At the DFT (LDA) level, L11 PtCu (ε_biax = +1% in the (0001) plane, all other strains zero) shows a mean Fermi velocity ⟨vF⟩ of 7.398 10⁵ m/s, a strain-induced change in total energy of 4.240 meV per atom and a mean in-plane stress (negative in compression) of 5.540 GPa. At the revPBE+D3(BJ) level, AgAlOSe [Pmm2] (at 1.5 GPa) shows a mean Fermi velocity ⟨vF⟩ of 5.222 10⁵ m/s. According to optB86b-vdW, ZrMoN2 [P-3m1] (+3% biaxial strain parallel to (11-20)) (remark: doubtful) has a mean Fermi velocity ⟨vF⟩ of 3.063 10⁵ m/s. At the r2SCAN+rVV10 level, Pb2Al [I4/mmm] (remark: doubtful) shows a mean Fermi velocity ⟨vF⟩ of 9.727 10⁵ m/s. At the DFT-PBEsol level, Co2GaSn [P4/mmm] (external pressure of 6 GPa) shows a mean Fermi velocity ⟨vF⟩ of 4.363 10⁵ m/s and a maximum site-projected spin moment of 0.694 μB. At the DFT (LDA) level, Li2ScTa [Pmm2] (-0.75% axial strain in the [100] direction) shows a mean Fermi velocity ⟨vF⟩ of 3.343 10⁵ m/s, a strain-induced change in total energy of 0.424 meV per atom and a uniaxial stress (+ tensile, − compressive) of -0.815 GPa. At the DFT (LDA) level, B2 ZrRu [Pm-3m] (remark: doubtful) shows a mean Fermi velocity ⟨vF⟩ of 6.237 10⁵ m/s. At the DFT-PBEsol level, ordered Ga0.25Al0.75 [Cmmm] (remark: doubtful) shows a mean Fermi velocity ⟨vF⟩ of 11.31 10⁵ m/s. According to DFT-PBEsol, AlSb [Pm-3m] (remark: doubtful) has a mean Fermi velocity ⟨vF⟩ of 13.24 10⁵ m/s. At the WC+SOC level, Li3Cu [Pm-3m] (remark: doubtful) shows a mean Fermi velocity ⟨vF⟩ of 6.359 10⁵ m/s. At the DFT-PBE level, Ru3Ir [Pmm2] (remark: doubtful) shows a mean Fermi velocity ⟨vF⟩ of 5.282 10⁵ m/s. According to MS2, InAlNSb [P3m1] (remark: doubtful) has a mean Fermi velocity ⟨vF⟩ of 4.813 10⁵ m/s.